{"compound": "reaction Ni(acac)* → Ni* + acac* on Al/Ni-terminated NiAl(110) precovered with 12.8 Al per nm²", "system": "0.94 nm² cell, acac: acetylacetonate", "method": "optB88-vdW//rev-vdW-DF2", "remark": "this method puts whole depositions too far uphill; an adsorbed state may be short-lived; the surface itself rearranges", "ΔE_rxn (species adsorbed separately) [eV]": -0.97}
{"compound": "ZrO2 in space group Pca2₁ (No. 29)", "system": "(001) film at +2% biaxial strain", "method": "LDA", "remark": "not checked against measurements", "mean static k value at fixed strain": 26.7, "out-of-plane static dielectric constant at fixed strain": 27.0, "mean optical dielectric constant": 5.51, "clamped static relative permittivity along a (long axis)": 22.7, "εb at fixed strain (static)": 30.3, "clamped static relative permittivity along the polar axis c": 27.0}